Simulation summary

PET-MAD-S 1.6 (machine-learned potential) gives tetragonal AgTiPt6 intermetallic in P4/mmm, No. 123 a volume of 15.4 Å³/atom.
HSE12 predicts that tetragonal LaRu2Zn2C (lanthanum ruthenium zinc carbide) in P4/mmm, No. 123 has a volume of 15.7 Å³/atom.
DFT (PBEsol) gives rhombohedral PbCdSTe in R3m, No. 160 ((0001) plane strained biaxially by +1.5%) a volume of 26.5 Å³/atom.
DFT (PBEsol) gives La2Ru2CPb2 in C2/m (at 2 GPa) a volume of 21.7 Å³/atom.
PET-OMat-S (machine-learned potential) predicts that tetragonal Mn2CoAl3 intermetallic in P4/mmm, No. 123 ((001) plane strained biaxially by -3%) has a volume of 12.3 Å³/atom.
rev-vdW-DF2 predicts that trigonal CaPbZn2O2S2 in P3m1, No. 156 has a volume of 18.4 Å³/atom.
EAM (force field) predicts that cubic Ni2AgPb intermetallic in Fm-3m, No. 225 has a volume of 17.3 Å³/atom.
r2SCAN+rVV10 predicts that trigonal MoPtSe2Te2 in P-3m1, No. 164 has a volume of 23.9 Å³/atom.